Task: estimate the r2SCAN+rVV10 result for the reaction Si-O + HBr → Si-Br + H-O of one molecule with one Si-O bond in Si₄₂C₁₀O₆₄ model of amorphous silicon oxycarbide containing 9 at.% carbon and no hydrogen (pre-reactive complex, one typical scissile bond (1.67 Å), attack at Si bearing 3 O and 1 C, leaving-group O attached to 2 Si, angle at O of 131°) (remark: the glass is a bond-switching model).
Answer: distance from the attacked Si to the leaving O 1.67 Å, distance from the attacked Si to the molecule's Br 5.81 Å, distance from the molecule's Br to the transferred H 1.47 Å and distance from the leaving O to the transferred H 5.58 Å

Task: estimate the r2SCAN+rVV10 result for the reaction Si-O + HCl → Si-Cl + H-O of one molecule with one Si-O bond in amorphous SiO2 of ordinary density, built by bond switching (at one 1.64 Å bond picked for a low transition state, with the attacked Si bonded to 4 O, and the leaving O to 2 Si at an angle of 113° to the bond, at the transition state) (remark: the glass is a bond-switching model).
Answer: distance from the attacked Si to the leaving O 1.79 Å, distance from the attacked Si to the molecule's Cl 2.52 Å, distance from the molecule's Cl to the transferred H 1.77 Å and distance from the leaving O to the transferred H 1.06 Å

Q: What does r2SCAN+rVV10 give for the reaction Si-O + H2 → Si-H + H-O of one molecule with one Si-O bond in a-La₂Si₂O₇ (FS, typical bond of 1.61 Å, Si bonded to 4 O, leaving O to 1 Si and 2 La at 100° and 143° to it) (remark: a learned potential made the glass; other bonds change too; the attacked bond doesn't fully break)?
A: The distance from the attacked Si to the leaving O is 1.73 Å, the distance from the attacked Si to the molecule's attacking H is 1.50 Å, the distance from the molecule's attacking H to the transferred H is 3.23 Å and the distance from the leaving O to the transferred H is 1.04 Å.

Task: estimate the r2SCAN+rVV10 result for the reaction Si-O + CH3OH → Si-OCH3 + H-O of one molecule with one Si-O bond in a-Si₂N₂O (molecular precursor state at one scissile bond of 1.63 Å, chosen for a low-energy TS, Si to be attacked linked to 3 O and 1 N, leaving-group O linked to 2 Si at 122° to that bond) (remark: a learned potential made the glass).
Answer: distance from the attacked Si to the leaving O 1.70 Å, distance from the attacked Si to the molecule's O 1.80 Å, distance from the molecule's O to the transferred H 0.98 Å and distance from the leaving O to the transferred H 2.07 Å

Q: What does r2SCAN+rVV10 give for the reaction Si-O + H2 → Si-H + H-O of one molecule with one Si-O bond in a-MgSiO₃ (a single Si–O bond of 1.65 Å picked for a low-lying TS, where the attacked Si has 4 O neighbours and the leaving O has 1 Si and 2 Mg, inclined at 93° and 113° to the bond, in the reacted structure) (remark: a learned potential made the glass; other bonds change too)?
A: The distance from the attacked Si to the leaving O is 2.93 Å, the distance from the attacked Si to the molecule's attacking H is 1.51 Å, the distance from the molecule's attacking H to the transferred H is 2.14 Å and the distance from the leaving O to the transferred H is 0.96 Å.